Computed values

Within harmonic transition-state theory on rev-vdW-DF2, CH₃CH₂OH(ads) → CH₃CH₂O(ads) + H(ads) on Mo(110) at a PhEt precoverage of 1.7 nm⁻² (1.75 nm² cell, PhEt: ethylbenzene) (remark: this method missed its lab check on clean surfaces' barriers; the search may have missed a lower arrangement of the layer; any barrier to entering the layer is left out) is found to have a log10 of the reaction probability per collision from the gas (300 °C, if the layer doesn't block it) of 0.0.